diamond-cubic germanium
functional: LDA
modulus of rigidity: 51 GPa
elastic modulus (E): 123 GPa
experiment: shear modulus 54.5 GPa (isotropic aggregate from single-crystal data), Young's modulus 133 GPa (single crystal, 298 K, whisker, along its axis)

ordered Cu3Ta0.5Nb0.5Te4 (space group #115)
functional: r2SCAN
modulus of rigidity: 23 GPa
elastic modulus (E): 57 GPa